Computed values

Calculations on As1 Mn2 V1 (Fm3̄m) with DFT-r2SCAN yield a R at λ = 450 nm of 57 %, a R at λ = 550 nm of 58 %, a R at λ = 633 nm of 60 % and a R at λ = 650 nm of 60 %.
Calculations on NaTlGeO4 (Pnma) with DFT-r2SCAN yield an average Bader volume of Na of 8.1 Å3, an average Bader volume of Tl of 16.4 Å3, an average Bader volume of Ge of 8.2 Å3 and an average Bader volume of O of 15.6 Å3.
With DFT-r2SCAN, we obtain for Fe3 Ge2 (R3̄m) a slope of ln(magnetic moment) vs. ln(volume) of 1.11 and a K of 122 GPa.
With r²SCAN+rVV10, we obtain for La6 P2 S3 Se1 (C2/m) a R at λ = 450 nm of 24 %, a R at λ = 550 nm of 13 %, a R at λ = 633 nm of 6 % and a R at λ = 650 nm of 6 %.
With DFT-r2SCAN, we obtain for Ir2 La8 Pt3 (C2/m) an elastic modulus c11 of 69.5 GPa, an elastic modulus c12 of 29.7 GPa, an elastic modulus c13 of 23.3 GPa, an elastic modulus c22 of 65.3 GPa, an elastic modulus c23 of 22.8 GPa and an elastic modulus c33 of 37.2 GPa.
With r²SCAN+U shifted to the HSE06 gap, we obtain for F6 Fe1 K2 Tl1 (P2₁/c) a direct absorption edge (α = 1 μm⁻¹) of 4.20 eV, a theoretical absorption onset relative to the band gap of 0.03 eV, a direct absorption edge (α = 10 μm⁻¹) of 5.18 eV, a linear absorption coefficient (direct transitions, 589 nm) of 0.00 per μm and a theoretical maximum power conversion efficiency of a 0.5 μm thick solar cell from direct absorption of 0.0 %.
With r²SCAN+rVV10, we obtain for zinc phosphorus triselenide (Zn₂P₂Se₆) (C2/m) an energy above hull (E_hull) of 0.0 meV per atom, an atomization energy per atom of 3.05 eV/atom and a ρ of 4.82 g/cc.
Calculations on Cu3 Ir4 O12 (Im3̄) with r²SCAN+U yield a plasma energy ħω_p of 2.01 eV, an RMS Fermi velocity of 1.91 ×10⁵ m/s, a figure of merit ρ_0λ of 29.5 ×10⁻¹⁶ Ω m² and a degree of transport spin polarisation of -64 %.